Relaxed structures from a DFT study of Mg on Si's site next to P on Si's site in SiC (P63mc); 4H polytype, on the quasi-cubic site of Si and the quasi-cubic site of Si

They can include metastable forms, forms that only their symmetry keeps from distorting, and reference structures, such as a clean host or a free molecule. Many lattices were held, and may come from another functional. Learned potentials proposed many of the starting structures, and made any amorphous part.

A supercell with the defect (80 C, 1 Mg, 1 P and 78 Si atoms, net moment 1 μB), relaxed in HSE06:
160
Lattice="-6.1558 10.6622 0 7.6948 -2.6655 -10.0772 -12.3116 -5.3311 0" pbc="T T T"
Si -0.005 -5.329 -10.066
Si -4.614 -2.665 -10.067
Si 1.535 -2.665 -10.069
Si 4.619 -2.666 -10.076
Si -4.615 2.658 -10.071
Si -1.54 2.661 -10.07
C -6.151 -5.342 -8.2
C -3.078 -5.344 -8.213
C -7.706 -2.657 -8.208
C -4.607 -2.663 -8.16
C -1.536 -2.667 -8.192
C 1.541 -2.661 -8.18
C 4.618 -2.663 -8.185
C -9.237 0.001 -8.191
C -6.169 0.007 -8.208
C -3.067 0.008 -8.209
C 0 0.001 -8.189
C 3.081 0.002 -8.186
C -10.772 2.668 -8.185
C -7.698 2.667 -8.186
C -4.619 2.663 -8.182
C -1.534 2.668 -8.184
C 1.535 2.668 -8.193
C -6.165 5.328 -8.17
C -3.08 5.329 -8.191
C 0.002 5.332 -8.185
Si -4.605 -6.215 -7.578
Si -6.175 -3.558 -7.601
Si -3.056 -3.585 -7.558
Si 0.003 -3.551 -7.551
Si -7.694 -0.883 -7.565
Si -1.546 -0.891 -7.563
Si 1.539 -0.887 -7.557
Si 4.618 -0.89 -7.561
Si -4.62 -0.85 -7.553
Si -9.235 1.774 -7.561
Si -6.16 1.776 -7.554
Si -3.076 1.778 -7.553
Si -0.003 1.776 -7.557
Si 3.074 1.781 -7.565
Si -7.706 4.44 -7.564
Si -4.618 4.44 -7.558
Si -1.541 4.445 -7.559
Si 1.537 4.442 -7.559
Si -3.078 7.106 -7.56
Si 0 7.109 -7.562
C -6.382 -3.675 -5.75
C -7.688 -6.235 -5.664
C -2.926 -3.72 -5.71
C -9.259 -3.551 -5.666
C -10.778 -0.889 -5.662
C -7.699 -0.877 -5.667
C -1.554 -0.906 -5.668
C 1.543 -0.886 -5.662
C -4.629 -0.695 -5.741
C -12.299 1.792 -5.664
C -9.236 1.773 -5.663
C -6.179 1.812 -5.661
C -3.061 1.805 -5.661
C -0.009 1.772 -5.663
C -4.626 4.444 -5.662
C -1.535 4.457 -5.663
C -6.125 7.111 -5.657
C -3.069 7.108 -5.663
C -7.739 4.437 -5.634
C -10.705 4.474 -5.645
Mg -4.587 -2.635 -5.052
Si -6.145 0.025 -5.051
Si -3.096 0.017 -5.053
P -9.199 5.336 -5.055
Si -6.15 -5.351 -5.012
Si -9.231 -5.327 -5.039
Si -1.523 -2.691 -5.042
Si -7.734 -2.638 -5.023
Si -12.308 0.009 -5.04
Si -9.236 -0.002 -5.038
Si -0.01 -0.009 -5.043
Si -13.845 2.655 -5.034
Si -10.756 2.657 -5.03
Si -7.702 2.653 -5.026
Si -4.617 2.666 -5.041
Si -1.536 2.68 -5.039
Si 1.522 2.668 -5.037
Si -6.15 5.342 -5.034
Si -3.079 5.333 -5.039
Si -4.599 8 -5.039
C -9.231 -5.33 -3.152
C -12.311 0.002 -3.151
C -3.082 -0.003 -3.152
C -0.003 -0.003 -3.154
C -9.231 5.331 -3.22
C -7.699 7.996 -3.151
C -4.615 7.998 -3.151
C -10.776 -2.665 -3.148
C -7.698 -2.662 -3.141
C -9.235 -0.001 -3.148
C -6.158 -0.001 -3.148
C -13.849 2.663 -3.147
C -10.772 2.665 -3.148
C -7.695 2.661 -3.145
C -4.618 2.664 -3.15
C -1.538 2.667 -3.149
C -12.309 5.328 -3.139
C -6.155 5.329 -3.15
C -3.078 5.33 -3.149
C -4.631 -2.671 -2.976
Si -10.776 -4.446 -2.527
Si -7.695 -4.438 -2.516
Si -12.313 -1.775 -2.52
Si -9.235 -1.777 -2.515
Si -6.146 -1.779 -2.495
Si -3.097 -1.783 -2.506
Si -13.849 0.886 -2.518
Si -10.772 0.885 -2.516
Si -7.689 0.881 -2.517
Si -4.618 0.882 -2.522
Si -1.545 0.884 -2.527
Si -9.229 3.546 -2.53
Si -15.39 3.556 -2.521
Si -12.312 3.552 -2.513
Si -6.152 3.55 -2.52
Si -3.078 3.551 -2.522
Si -10.78 6.242 -2.505
Si -7.686 6.229 -2.53
Si -4.614 6.222 -2.523
Si -6.159 8.884 -2.523
C -10.772 -4.447 -0.632
C -12.311 -1.774 -0.624
C -9.236 -1.777 -0.622
C -6.175 -1.768 -0.593
C -13.848 0.887 -0.622
C -10.771 0.889 -0.621
C -7.695 0.891 -0.621
C -4.616 0.886 -0.62
C -1.537 0.887 -0.629
C -15.391 3.557 -0.629
C -12.313 3.55 -0.624
C -9.228 3.562 -0.639
C -6.153 3.554 -0.624
C -3.077 3.553 -0.625
C -13.847 6.221 -0.618
C -10.766 6.194 -0.608
C -7.703 6.217 -0.634
C -4.621 6.222 -0.63
C -9.22 8.894 -0.603
C -6.155 8.885 -0.624
Si -10.775 -2.672 -0.018
Si -9.232 0 -0.001
Si -0.001 -0.001 -0.007
Si -13.857 2.666 -0.007
Si -10.768 2.67 -0.008
Si -7.694 2.665 -0.005
Si -4.616 2.662 -0.003
Si -1.537 2.659 -0.015
Si -15.39 5.331 -0.004
Si -6.16 5.33 -0.008
Si -3.083 5.333 -0.014
Si -10.775 7.994 -0.016
Si -7.696 7.999 0
Si -4.619 7.998 -0.005
